Simulation summary

- Y$_{7}$In$_{8}$GeTe$_{16}$ (R$\bar{3}$m): r²SCAN ρ 5.70 g/cm3, energy above the convex hull of competing phases 62 meV per atom, energy of cohesion 3.79 eV/atom, D(E$_{F}$) 0.09 per eV per atom
- KAlTe$_{2}$ (I4/mcm): an optimally tuned hybrid (PBE-based, with a spin-orbit correction) theoretical energy difference ΔE$_{g}$ between the smallest direct and fundamental band gaps using the optimally tuned (OT) hybrid 0.28 eV
- alpha-Zr: r2SCAN+rVV10 shear modulus G 41 GPa, Young's modulus E 108 GPa [experiment: shear modulus = 34.5 GPa (hcp), Young's modulus = 90 GPa]
- SrPd$_{6}$As$_{4}$ (P$\bar{6}$m2): r²SCAN ρ 8.96 g/cm3, energy above the convex hull of competing phases 50 meV per atom, energy of cohesion 3.99 eV/atom, D(E$_{F}$) 0.54 per eV per atom
- Sr2In3Al (P3m1): r²SCAN volume per atom 29 Å3/atom
- ordered Bi$_{3}$In$_{0.75}$Al$_{0.25}$O$_{7}$ (C2), spin-restricted: r²SCAN theoretical bandgap energy 1.4 eV
- NiGa$_{3}$(NO$_{2}$)$_{4}$(NO$_{3}$)$_{16}$(011) surface (P1): r2SCAN+rVV10 (remark: perhaps lowered by a distortion) surface energy γ 0.3 J/m²
- RbNdO$_{2}$ (R$\bar{3}$m): HSE06 (remark: 4f levels left out) theoretical direct band gap 4.90 eV
- Mn$_{2}$RhSe$_{4}$ (C2/m): HSE06 theoretical bandgap energy 0.0 eV
- LaIr$_{2}$P (Cmcm): r²SCAN volume per atom 18 Å3/atom
- AgBi$_{7}$Sb$_{24}$Se$_{48}$ (Cm): r2SCAN+rVV10 volume per atom 28 Å3/atom
- Zr$_{5}$Pb$_{3}$Sn (P6$_{3}$/mcm): r²SCAN volume per atom 23 Å3/atom
- α-Hg$_{2}$MoO$_{4}$: r²SCAN optical permittivity ε$_{opt}$ 6.17
- Ba3In2O6 (Pmc21): r²SCAN formation energy -2.3 eV/atom
- Ca3FeRhO6 (R-3c), (11-20) surface: r²SCAN ionisation energy 3.1 eV
- Mg2CdZnO4 (I-42m): a fit to the RPA's screening (on r2SCAN's bands) screening wave vector 1.36 Å⁻¹
- SrYF$_{5}$ (C2/c): an estimate of Ce³⁺'s light (r2SCAN+U ΔSCF and a learned potential's force constants, scaled to measurement) estimated Ce³⁺ 5d→4f emission energy 3.57 eV
- ordered Cd$_{0.8}$Zn$_{0.2}$Te (I$\bar{4}$): r2SCAN+rVV10 ρ 5.76 g/cm3, energy above the convex hull of competing phases 2 meV per atom, energy of cohesion 2.45 eV/atom
- CuPt-ordered Ga$_{0.5}$Al$_{0.5}$As: HSE06 volume per atom 23 Å3/atom
- CoTe$_{2}$O$_{5}$ (Pnma): r2SCAN+U net magnetization 0.0 μB per atom
- CaMg$_{2}$Ni$_{9}$(02$\bar{2}$1) surface (R$\bar{3}$m): r²SCAN (remark: on (02−21), with the saddle 1.43 eV below the gas) r2SCAN CO$_{2}$(g) dissociative chemisorption barrier 0.00 eV
- NbRe (Cmmm): r²SCAN shear modulus G 127 GPa, Young's modulus E 330 GPa
- RbSbB$_{2}$O$_{6}$ (Pmn2$_{1}$): HSE06+D3 formation energy -2.1 eV/atom
- PtAl$_{16}$Ti$_{7}$O$_{40}$(011) surface (Fmm2): r²SCAN surface energy γ 1.1 J/m²